Calculated properties

hydroxylated m-ZrO₂(-111) [4.5 bridging OH nm⁻², 4.5 OH nm⁻² → Cl], 1.33 nm² cell
functional: r2SCAN+rVV10
number of broken back bonds in the cell: 0.0

O-adsorbed TiN(100) (θ = 11.2 O/nm², initially adsorbate-free surface), 0.71 nm² cell
functional: r2SCAN+rVV10
remark: a rebuilt layer, which a real surface needn't reach; the slab may be too thin
number of broken back bonds in the cell: 20

hydroxylated wurtzite ZnO(0001), with 5.6 bridging OH per nm², after adsorbing 5.5 HF per nm², 1.08 nm² cell
functional: r2SCAN+rVV10
remark: a rebuilt layer, which a real surface needn't reach; the polar slab has an unscreened field
number of broken back bonds in the cell: 12

originally adsorbate-free Ge(100) with buckled dimer rows in p(2×2) order, with 6.3 N nm⁻² added by adsorption, 1.28 nm² cell
functional: r2SCAN+rVV10
remark: a rebuilt layer, which a real surface needn't reach
number of broken back bonds in the cell: 16

Cl-passivated Si(111) slab, one Cl per top Si atom, with 6.9 Cl per square nanometre adsorbed on it, 1.15 nm² cell
functional: r2SCAN+rVV10
remark: a rebuilt layer, which a real surface needn't reach
number of broken back bonds in the cell: 6

H/Cu(111) with 18.2 H atoms nm⁻² adsorbed on the originally clean surface, 0.66 nm² cell
functional: r2SCAN+rVV10
number of broken back bonds in the cell: 0.0

α-cristobalite SiO₂(101) with a single-silanol density of 4.9 nm⁻², after 1.2 nm⁻² of OH were swapped for F, 1.63 nm² cell
functional: r2SCAN+rVV10
number of broken back bonds in the cell: 0.0

β-Si₃N₄(0001) with 6.0 NH₂ and 6.0 NH per nm², in which Br has replaced 0.7 NH₂ per nm², 1.50 nm² cell
functional: r2SCAN+rVV10
number of broken back bonds in the cell: 0.0

HCl-modified α-Al₂O₃(0001) (0.7 molecules/nm² adsorbed on the bare surface), 1.37 nm² cell
functional: r2SCAN+rVV10
number of broken back bonds in the cell: 0.0